First-principles data

| Compound | Space group | Case | Functional | Remark | Result |
|---|---|---|---|---|---|
| adlayer of EtCp on Ni/Si-terminated NiSi(010) (axes b < a < c) | - | 1.73 nm² cell | r2SCAN+rVV10//rev-vdW-DF2 | not checked against measurements | mean formation energy per adsorbate at 4.6 per nm², against CH$_{4}$(g) and H$_{2}$(g) 7.43 eV |
| Σ29 (520)[001] symmetric tilt grain boundary in CsCl-type RuAl | - | - | RPBE | not checked against measurements; a lower structure may exist | interfacial energy of the grain boundary 1.294 J m-2 |
| AlMeCl2 adsorbed on α-cristobalite SiO2(101) with 4.9 single silanols per nm² | - | coverage 0.61 per nm², intact | rev-vdW-DF2//r2SCAN+rVV10 | the same calculation in r2SCAN+rVV10 missed its lab check; counts from the monomer, though the vapour can be largely dimers | electronic adsorption energy ΔE$_{ads}$, exothermic negative -1.43 eV |
| corundum (alumina) | - | nearest-neighbor Ge$_{Al}$–Si$_{Al}$ pair, charge 0, atom: Ge with 6 O at 2.04 to 2.37 Å, part of the defect | HSE06 ΔSCF on r2SCAN geometries | such values missed their lab check | Ge 2p BE shift referenced to the germanium-on-aluminum defect with charge +1 -2.41 eV |
| an isolated pair of neutral Rb and Mo atoms | - | lowest electronic state found | scalar-relativistic r2SCAN | - | energy of the highest occupied orbital at an internuclear distance of 0.8 Å -4.94 eV; energy of the highest occupied orbital at an internuclear distance of 0.9 Å -5.00 eV; energy of the highest occupied orbital at an internuclear distance of 1 Å -4.67 eV; energy of the highest occupied orbital at an internuclear distance of 1.1 Å -4.79 eV; energy of the highest occupied orbital at an internuclear distance of 1.2 Å -4.89 eV; energy of the highest occupied orbital at an internuclear distance of 1.3 Å -4.29 eV |
| free-standing monolayer SnSe (puckered) | - | - | DFT-HSE06 | - | calculated band gap 1.60 eV |
| monoclinic (P21/c) Hf0.5Zr0.5O2 with Ga on 6.25% of the cation sites and compensating vacancies on 1.56% of the O sites | - | clamped to the polar phase's (111) plane at +2% biaxial strain, in its own lowest orientation, one quasi-random Hf15Zr15Ga2O63 cell | DFT-r2SCAN | not checked against measurements | energy referenced to the polar Pca21 film -1.7 meV per formula unit |
| Cu adatom on Al/Cu-terminated θ-CuAl2(101) | - | top atoms shifted to the lowest form found in the cut's own cell | DFT-r2SCAN | not checked against measurements; its lowest form is Cu on Al's site plus Al adatom; this form of the face wouldn't be stable in equilibrium | effective formation energy (stoichiometric bulk reference, 300 °C) 0.20 eV |
| C | Fd-3m | N on C's site next to O on C's site, charge +1, atom: C with 1 O at 1.51 Å and 3 C at 1.51 to 1.54 Å, 1.5 Å from the defect | HSE06 ΔSCF on r2SCAN geometries | such values missed their lab check | ΔE$_{B}$(C 1s) relative to the perfect crystal 2.90 eV |
| splitting of adsorbed C2 into 2 adsorbed carbon atoms on the (111) surface of platinum | - | - | optB88-vdW//rev-vdW-DF2 | the same calculation in rev-vdW-DF2 missed its lab check; no saddle, as the path falls straight to the products | energy barrier of the proposed pathway from the adsorbed reactant 0.19 eV |
| distorted form of the adsorbate-free c-TaN(100) surface | - | surface N atom (bonded to H and Ta; 1.7 Å above the adsorbate-free surface's top heavy atom) beside reacted H2O (split into OH (on Ta) and H (on N)), coverage 0.65 per nm² | PBEsol ΔSCF on r2SCAN+rVV10 geometries | its lab check passed, but had no case like this; the thin slab distorts; the surface is metastable, as it has a lower form; the slab is probably too thin, so it may be 0.4 eV off; other products may be lower | nitrogen 1s electron binding energy below the Fermi level after calibration against a single experimental peak 396.98 eV; binding energy offset of the nitrogen 1s photoemission peak from the substrate's own peak -1.66 eV |
| Pt in place of one Ti atom 4.2 Å below the Si-terminated C49-TiSi2(021) surface | - | axes a < c < b | r2SCAN+rVV10 on rescaled rev-vdW-DF2 geometries | the same calculation in rev-vdW-DF2 missed its lab check on pure metals; the real surface would probably be partly covered by its own adatoms | Pt_Ti defect formation energy with chemical potentials from solid Pt and solid Ti 2.77 eV; E$_{seg}$ (vs. equivalent site 4.5 Å deep, negative when this site is preferred) 0.19 eV |
| dissociative ionization of gaseous C$_{2}$F$_{3}$Cl by electron impact to give CFCl + CF$_{2}$⁺ + 2 e⁻ | - | parent molecule: chlorotrifluoroethylene | PBE0-D3(BJ)//ωB97X-D3(BJ) | - | minimum energy thermochemically required for the reaction at 0 K 14.98 eV |
| a-InGaO (In:Ga = 1:1) | - | H atom (no metal; nearest O at 2.08 and 2.45 Å; H at 0.760 Å) at an O vacancy holding two H (charge +1; as H2; the missing O was bonded to 1 In and 2 Ga; nearest metals Ga at 1.8 Å, In at 2.1 Å, Ga at 3.0 Å, Ga at 3.0 Å and Ga at 3.2 Å) | DFT-r2SCAN | a learned potential made the glass; it may ionize in a larger cell; this form is never the stable one in HSE06 | integrated s spin density within the atom's PAW sphere 0.018 electrons |
| bare Ru(0001) | - | Cl atom (bonded to Nb, and to Ru of the surface; one of 2 alike) of intact adsorbed NbCl5, coverage 0.99 per nm² | RPBE ΔSCF on r2SCAN+rVV10 geometries | not checked against measurements | shift in chlorine 2p3/2 binding energy, referred to the vacuum level by adding the adsorbate-free surface's work function, from that of Nb-bonded Cl lying 2.32 Å from its heavy neighbor in NbCl$_{5}$ vapor -1.65 eV |
| pristine W(110) | - | Mo(CO)6 adsorbed on a full inhibitor layer of octylphosphonic acid (bound by OctPO3H2 → PC8H18O3* + ½ H2; 5.4 per nm²), 1.48 nm² cell | transition-state theory on rev-vdW-DF2//r2SCAN+rVV10 | not checked against measurements; with estimated vibrations | Arrhenius E$_{des}$ for intact molecular desorption at 250 °C 0.36 eV; log10(k$_{des}$/s⁻¹) for molecular desorption at 150 °C 12.1; log10(k$_{des}$/s⁻¹) for molecular desorption at 250 °C 13.0 |
| a-In–Ga–Zn–O with cation ratio In:Ga:Zn = 2:1:1 | - | O atom (bonded to 1 In, 1 Ga and 1 Zn at 1.82 to 2.14 Å), defect-free, quenched sample 5 | DFT-r2SCAN | such values missed their lab check; a learned potential made the glass | oxygen-17 quadrupolar coupling C_Q 4.44 MHz; EFG tensor asymmetry 0.89 |
| gas-phase reaction Si(vinyl)F3 → SiHF3 + C2H2 | - | - | CCSD(T)//PBE0-D3(BJ) | not checked against measurements | one-step enthalpic barrier at 298 K 387.7 kJ mol⁻¹ |
| 3C-silicon carbide | - | Fe$_{Si}$, charge +1, 1 unpaired electron, no free-carrier scattering, 1e20 defects/cm³ | r2SCAN + T-matrix and Boltzmann transport | this method missed its lab check on dopants that give free carriers; the defect's scattering is probably a little low; leaves out scattering by the defect's spin or reorientation; may not be converged in the phonon mesh | κ$_{L}$ reduction at 300 K 46 %; excess thermal resistivity at 300 K 1.7 m K/kW |
| a-In–Ga–Zn–O with cation ratio In:Ga:Zn = 2:2:1 | - | Ga atom (bonded to 5 O at 1.85 to 2.03 Å), defect-free, quenched sample 7 | HSE06 on r2SCAN geometries | such values missed their lab check; a learned potential made the glass | ⁷¹Ga NMR quadrupolar coupling parameter C_Q 15.2 MHz |
| a free-standing (001) film of 6 cation layers cut from monoclinic (P21/c) Hf0.5Zr0.5O2 | - | Hf and Zr in alternate planes, with 1 × (O added as a peroxide) on each face per 27 Å² cell | r2SCAN+rVV10 | not checked against measurements | mean d(M–O_2c) on the higher-E$_{vac}$ face 1.97 angstrom; average Bader charge of 2-fold cation-coordinated oxygen at the higher-vacuum-level surface -1.20 e; mean d(M–O_3c) on the higher-E$_{vac}$ face 2.10 angstrom; average Bader charge of 3-fold cation-coordinated oxygen at the higher-vacuum-level surface -1.29 e; mean d(M–O_4c) on the higher-E$_{vac}$ face 2.22 angstrom; average Bader charge of 4-fold cation-coordinated oxygen at the higher-vacuum-level surface -1.36 e |
| gaseous NiCpH | - | name: (cyclopentadienyl)hydridonickel | B2GP-PLYP-D3(BJ)//ωB97X-D3(BJ) | not checked against measurements; the double hybrid and the other functionals disagree | vertical electron affinity (VEA) 1.68 eV; AEA 1.90 eV |
| gas-phase dissociation TaF5(NCMe) → TaF4(NCMe) + F | - | NCMe: acetonitrile | B2GP-PLYP-D3(BJ)//ωB97X-D3(BJ) | not checked against measurements | bond dissociation energy D_0 6.28 eV |
| Nb$_{5}$Si$_{3}$ (pentaniobium trisilicide) | I4/mcm | r2SCAN structure | LAK + Boltzmann transport with a constant mean free path | the same calculation in r2SCAN missed its lab check | low-field ordinary Hall constant at 295 K for a field applied along the a direction (positive if hole-like) -4.57 ×10⁻¹⁰ m³/C; ordinary Hall resistivity per unit field ρ$_{H}$/B at 295 K for weak B along c (negative for electron-like conduction) -6.22 ×10⁻¹⁰ m³/C; low-field ordinary Hall constant at 295 K, averaged over field directions (positive if hole-like) -5.12 ×10⁻¹⁰ m³/C |